Simulation summary

a shorted capacitor of tetragonal (P4mm) BaTiO3 (001) between Pd(001) electrodes, 16 cation planes thick, ending in TiO2 below and BaO above, fcc Pd strained to fit the film, abrupt single-domain model, polarized toward the top interface, reached by spontaneous reversal from the opposite polarity, at the interface that the polarization points toward by r2SCAN+rVV10 (remark: not checked against measurements) -> number of contacts per unit area between film Ba and electrode Pd atoms 31.8 per nm², shortest Ba(film)–Pd(electrode) distance 2.97 Å, mean interfacial bond length between film Ba and electrode Pd 3.77 Å